DFT results

Task: estimate the B2GP-PLYP-D3(BJ)//ωB97X-D3(BJ) result for gaseous AlMe2(CF3) (name: dimethyl(trifluoromethyl)aluminium).
Answer: adiabatic IE 9.38 eV